NaAuBr4 (I4/mcm) by r2SCAN+rVV10 → average volume per atom 28.5 Å³ per atom
LiTbCr2O8 (P-4n2) by DFT (r2SCAN) → optical dielectric constant calculated with r2SCAN 3.38
Li2ThN2 (P-3m1), temperature: 300, carriers: holes, doping: 19 by DFT (r2SCAN) → second-best-axis μp at 300 K computed with AMSET 52 cm²/(V s), ratio of POP to total scattering rate for holes in the pristine crystal at T = 300 K 98 %, hole drift mobility μ computed using AMSET at a carrier density of 10¹⁹ cm⁻³ and 300 K 48 cm²/(V s), hole conductivity σp from AMSET (10¹⁹ holes/cm³, 300 K) 77 S/cm, ZT_max (p-type, T = 300 K, κph assumed) 0.36, hole deformation potential 1.7 eV
SrPt3As (P4mm) by DFT (PBE) → magnetic moment per atom 0.00 Bohr magnetons per atom
silver tantalate (AgTaO3) (R-3c) by DFT (r2SCAN) → largest shear component of the piezoelectric tensor dij 79.6 pC/N, max. thickness-shear k² 15.2 %
Na3RhF6 (Fm-3m) by r2SCAN+rVV10 → magnetic moment per atom 0.00 Bohr magnetons per atom
Na2ZnO2 (P21/c) by DFT (r2SCAN) → τ_4ph⁻¹/τ_tot⁻¹ for heat-carrying modes (r2SCAN-BTE, T = 300 K) 11 %
KNaB2O4 (R3) by DFT (r2SCAN) → decomposition energy ΔEd (compound minus competing phases) 26 meV per atom
Zr2SiAsTe2 (P-4m2) by DFT (PBEsol) → phonon-limited resistivity along the most conductive direction at 300 K 12.98 uOhm cm, resistivity anisotropy ρ_max/ρ_min 7.04, electron-phonon resistivity at 77 K in the Ziman approximation 2.42 uOhm cm, phonon-limited TCR at 300 K 0.379 % per K, τ_Drude(300 K) 19.0 fs, plasma frequency (PBEsol) 3.76 eV
Ni2Po2Cl (P3m1) by DFT (r2SCAN) (remark: the magnetic order is undecided) → magnetic moment per atom 0.15 Bohr magnetons per atom
KCdSb (P4/nmm) by DFT (r2SCAN) → average volume per atom 32.2 Å³ per atom
Y2C2HCl (Cm) by isotropic Eliashberg theory in r2SCAN → superconducting transition temperature from isotropic Eliashberg theory 9.4 K